First-principles data

Within r²SCAN, Rh in Fm-3m (in shear on (110) along [001], other stresses relaxed) (remark: run without spin, though a magnetic state lies lower at the highest stress; past the first instability in r2SCAN) is found to have a Cauchy shear stress at 31.5% shear strain of 30.9 GPa.

NH2 on 1 ML CH3-capped Si(111) (one CH3 atop each top Si) (coverage 0.87 per nm², intact) was studied in HSE06-D3//r²SCAN+rVV10 (remark: not checked against measurements; at best metastable, as a reacted form is lower in r2SCAN+rVV10; a bond of the surface opens), where its adsorption energy (negative if bound) equals -0.28 eV.

the gas-phase reaction ReEt(CO)5 → ReEt(CO)4 + CO was studied in ωB97M(2)//PBE0-D3(BJ) (remark: not checked against measurements), where its bond-breaking enthalpy at 298 K equals 116.4 kJ/mol.

the Ru monomer on Ta(110) with a quarter of the first-layer atoms replaced by Pt was studied in r²SCAN+rVV10 (remark: this method missed its lab check on metal adatoms; the added element's arrangement is assumed), where its E_ads (vs. isolated atom, negative = bound) equals -6.345 eV.

Within r²SCAN, O-site N next to Ga-site Si in indium gallium zinc oxide (InGaZnO4) in P2/m (Ga and Zn ordered in rows, charge +2, on the O site with 2 Ga at 1.90 Å and 2 Zn at 1.99 to 2.34 Å) (remark: such values missed their lab check) is found to have an O 1s binding energy shift from the defect-free crystal in the initial-state approximation, for one atom 3.5 Å from the defect centre (lower value of 2 site types at this distance) of 0.40 eV, an O 1s BE shift vs. defect-free bulk in the initial-state approximation (single atom 3.5 Å from the defect centre, higher-valued of 2 environments at this distance) of 0.67 eV and a ΔE_B(O 1s) w.r.t. perfect bulk (initial-state approx., 1 atom, 4.8 Å from defect center) of 0.99 eV.

Within ωB97M-V without VV10//ωB97X-D3(BJ), gaseous SiHFBrI (name: bromofluoroiodosilane) (remark: not checked against measurements) is found to have a static isotropic electronic polarizability α_iso of 11.9 Å³.

Within RPBE, O in hcp Ru at the symmetric tilt grain boundary with boundary plane (20-21) and rotation axis [1-210] (one solute atom per 0.72 nm²) (remark: the same calculation in r2SCAN missed its lab check) is found to have an E_seg at the most stable segregation site, relative to an interstitial site in bulk Ru (negative if bound) of -1.06 eV.

The reaction Cl(g) + H* → HCl(g) (abstraction by a radical) at a surface Si atom on H-passivated Si(001)-(2×1) (2.36 nm² cell) was studied in HSE06-D3(BJ)//r²SCAN+rVV10 (remark: r2SCAN+rVV10 missed its lab check on barriers; no saddle was found; the barrier from the intact adsorbed state is unknown; the path is probably at a poor site), where its ΔE‡_overall, largest rise from any state to a subsequent one, desorption step included equals 0.27 eV.

Within r²SCAN+rVV10 on rescaled r²SCAN geometries, the bound F–vacancy pair, with the vacancy on the Co site, in cobalt monoaluminide (CoAl) in Pm-3m (F next to 1 Co and 4 Al, including the vacancy's formation, F taken from F2 gas, removed Co referred to the pure element) (remark: not checked against measurements; run without spin, though r2SCAN would give the crystal moments) is found to have a dissolution energy neglecting zero-point vibrations of -0.40 eV and a solution energy with zero-point vibrational energy (ZPVE) evaluated at the r2SCAN level of -0.40 eV.

Within rev-vdW-DF2, the reaction Ta(NH)* → TaN* + H* on N-terminated ε-TaN(10-11) is found to have a stretched N-H bond length in the TS geometry (bond breaking) of 1.36 Å, a transition-state imaginary-mode wavenumber with immobile slab atoms, sign dropped of 1609 cm^-1, a q_ads(TS), net Bader charge of -0.22 e and a ΔE_ZPE‡ for the forward reaction of -0.13 eV.

CH3CH* → CH3* + CH* over the Si-terminated (011) facet of RhSi (MnP-type structure, b < a < c) was studied in RPBE//rev-vdW-DF2 (remark: not checked against measurements), where its reaction energy at infinite separation of the adsorbed species equals 0.30 eV.

A Zn atom (bonded to 4 O at 1.93 to 2.13 Å) in a-In–Ga–Zn–O with cation ratio In:Ga:Zn = 5:1:6 (defect-free, quenched sample 4) was studied in r²SCAN (remark: such values missed their lab check; a learned potential made the glass), where its nuclear quadrupole coupling constant C_Q of ⁶⁷Zn equals 26.7 MHz and its EFG asymmetry parameter η equals 0.28.

one Mo adatom on free-standing graphene with an isolated C vacancy at a biaxial tensile strain of 2% (at the transition state for passing through) was studied in r²SCAN+rVV10, where its normal distance to the central plane of the 2D layer equals 0.00 Å, its net atomic charge of Mo from Bader analysis equals 1.39 e, its site-projected moment of Mo (Hirshfeld scheme) equals 1.34 μB, its total spin moment M_tot equals 2 μB, its nearest-neighbor Mo–C distance equals 1.83 Å and its structural deformation energy of the sheet equals 2.19 eV.

Within RPBE//r²SCAN+rVV10, the reaction Ga(NH3)* + NH3(g) → Ga(NH3)2* at a top Ga atom (originally bonded to 3 F and 2 O) on F-terminated β-Ga2O3(010) (11.6 F/nm²) (1.37 nm² cell) (remark: not checked against measurements; a state may be metastable; the surface is metastable, as it has a lower form) is found to have a reaction energy of the ligand uptake step of 0.34 eV.

Within r²SCAN-D4//ωB97X-D3(BJ), the electron-attachment-induced cleavage of vapor-phase AsHBr into neutral AsH and the atomic bromine anion (remark: not checked against measurements) is found to have an E_th (thermochemical, 0 K) of -0.61 eV.

Within r²SCAN on r²SCAN+rVV10 geometries, a C atom (bonded to 3 H and C; 2.3 Å above the adsorbate-free surface's top heavy atom) of intact adsorbed InEt3 on α-cristobalite SiO2(101) with 4.9 single silanols per nm² (coverage 0.61 per nm²) is found to have an initial-state Bader charge of C (no core hole) of 0.01 e, an atoms-in-molecules (AIM) charge on C with the core vacancy present and its charge counted of -1.09 e and a Bader electrons gained by the adsorbate upon core-hole creation (overestimates the charge transfer) of 0.05.

Within HSE, H interstitial in amorphous In-Ga-Zn-O (In:Ga:Zn = 1:1:4) (mean over 4 sites with 1 In + 2 Zn around the hydroxyl's O) (remark: a learned potential made the glass; not checked against measurements) is found to have a lowest single-hop barrier for proton transfer to another O, charge +1 of 0.51 eV.

Within ωB97M-V//ωB97X-D3(BJ), NH2⁻ loss from HfF(NH2)⁻ to form HfF in the gas phase (remark: not checked against measurements) is found to have a D(0 K) of 4.05 eV.

Within LAK on r²SCAN geometries, an In atom (bonded to 6 O; 3.22 Å from the defect) at interstitial H (charge -1; as a hydroxyl; nearest metals In at 2.6 Å, Ga at 2.6 Å, Ga at 2.8 Å, In at 2.8 Å and In at 3.1 Å) in a-In–Ga–Zn–O with cation ratio In:Ga:Zn = 10:1:1 (remark: such values missed their lab check, which had only other elements; a learned potential made the glass; it may ionize in a larger cell; metals trap two of the electrons, and in HSE06 such forms are almost never as stable as charge +1; includes a lasting rearrangement of the glass) is found to have a ¹¹⁵In quadrupolar coupling constant C_Q of -234 MHz.

Within ωB97M-V/C-PCM//B3LYP-D4, the aqueous cleavage of the Ga-P bond of Ga(OH)2(H2O)-PH2 (a cluster model of GaP) by HF (2 further explicit waters, etchant at 1 mol/L, a path on which the metal first binds the new group) (remark: this method missed its lab check; the metal has fewer neighbors than in many solids, so may react far more easily than its film; the metal may hold too few waters; ωB97M-V's barriers on metals are below measured ones) is found to have a maximum Gibbs energy rise from the reactants or any minimum to a later transition state at 25 °C of 67.9 kJ/mol and a log10 k (Eyring, per bond, k in s⁻¹, 25 °C, 1 M etchant) of 0.9.

Within transition-state theory on r²SCAN+rVV10, the reaction Si-F + H2 → Si-H + HF of one molecule with one Si-F bond in fluorine-doped silicate glass (SiOF) with 7 at% F (Si36F8O68 supercell) (at one 1.58 Å bond picked as typical, with the attacked Si bonded to F at 1.58, O at 1.60, O at 1.61 and O at 1.61 Å, and the leaving F to 1 Si) (remark: not checked against measurements; the glass is a bond-switching model; no tunnelling or back reaction) is found to have a log10(A/s⁻¹) at 25 °C (ZPE term included in A) of 10.0, a log₁₀ k (k in s⁻¹, from the reactant complex, 400 °C) of -9.9, a log10 per-bond rate (s⁻¹, equilibrated with 1 bar of gas, 400 °C) of -12.9, a log10(A/s⁻¹) at 400 °C (ZPE term included in A) of 10.2, a log₁₀ k (k in s⁻¹, from the reactant complex, 900 °C) of -1.4 and a log10 per-bond rate (s⁻¹, equilibrated with 1 bar of gas, 900 °C) of -4.5.

Within LAK on r²SCAN geometries, an O atom (bonded to 2 In and 1 Ga at 1.83 to 2.15 Å) in a-In–Ga–Zn–O with cation ratio In:Ga:Zn = 2:1:1 (defect-free, quenched sample 7) (remark: such values missed their lab check; a learned potential made the glass) is found to have a C_Q(¹⁷O) of 4.25 MHz.

Within scalar-relativistic CCSD(T), a pair of neutral Fe and Ge atoms in vacuum (lowest electronic state found, relative to the separate atoms) (remark: not checked against measurements) is found to have a pair interaction energy at an interatomic distance of 0.25 Å of 8749.8 eV, a pair interaction energy at an interatomic distance of 0.3 Å of 5692.9 eV, a pair interaction energy at an interatomic distance of 0.35 Å of 3916.7 eV, a pair interaction energy at an interatomic distance of 0.7 Å of 428.9 eV, a pair interaction energy at an interatomic distance of 0.8 Å of 262.6 eV and a pair interaction energy at an interatomic distance of 0.9 Å of 160.4 eV.

A Ga atom (bonded to 4 O at 1.82 to 1.90 Å; 2.9 Å from the defect's centre; 6.9 Å into the amorphous InGaZnO4 from the interface) at an O vacancy (charge +2; 5.2 Å into the amorphous InGaZnO4 from the interface) in a stack of amorphous InGaZnO4 with an amorphous HfO2 overlayer was studied in HSE06 ΔSCF (remark: atoms' shifts narrowly missed their lab check; one small model of the interface; includes a wider rearrangement of the stack; atoms move off their sites), where its ΔE_B(Ga 2p) relative to the same atom in the defect-free system equals -0.14 eV.